Calculated properties

ordered Al0.5Ga0.5P in P-4m2 | WC (remark: doubtful: it includes the strain energy of another functional's geometry) | energy of mixing from AlP and GaP in the F-43m structure 3.691 meV/atom